Calculations on tetragonal Sn(100) on top of orthorhombic Y₃Ge₅(011), coincidence cell 2 with r²SCAN+rVV10 yield a work per unit area to separate the interface into two free surfaces of 1.19 J/m2, a shortest nearest-neighbor distance across the interface of 2.95 Å and a contact potential difference (CPD) of 1.20 eV.
Calculations on α-Tl(0001) on top of α-Al(111) with r²SCAN+rVV10 yield a work per unit area to separate the interface into two free surfaces of 1.12 J/m2, a shortest nearest-neighbor distance across the interface of 2.89 Å and a contact potential difference (CPD) of -0.515 eV.
Calculations on cubic TbHg(111) on top of orthorhombic OsAs₂(010) with r²SCAN+rVV10 (remark: this method failed a lab check: work of separation) yield a work per unit area to separate the interface into two free surfaces of 3.05 J/m2.
Calculations on Fd-3m TiW(111) [bcc (111)] on Pnnm InS(010) with r²SCAN+rVV10 (remark: this method failed a lab check: work of separation) yield a work per unit area to separate the interface into two free surfaces of 3.40 J/m2.
With HSE06+SOC, we obtain for MgSe/InAs on InAs0.75P0.25(110) an Ev(MgSe) - Ev(InAs) of -1.81 eV, a computed Eg(MgSe) of 3.34 eV and a computed Eg(InAs) of 0.332 eV.
Calculations on orthorhombic Ca₂SnO₄(010) on top of hexagonal BN(0001) with r²SCAN+rVV10 yield a work per unit area to separate the interface into two free surfaces of 0.691 J/m2, a shortest nearest-neighbor distance across the interface of 1.53 Å and an interface dipole of -1.54 eV.
Calculations on face-centered cubic Au(100) on top of α-SrBr₂(001) with r²SCAN+rVV10 (remark: this method failed a lab check: work of separation) yield a work per unit area to separate the interface into two free surfaces of 0.537 J/m2.
Calculations on R-3m BaSiF6(11-20) on R3m InSe(0001) with r²SCAN+rVV10 yield a work per unit area to separate the interface into two free surfaces of 0.194 J/m2, a shortest nearest-neighbor distance across the interface of 2.97 Å and an interface dipole of 0.222 eV.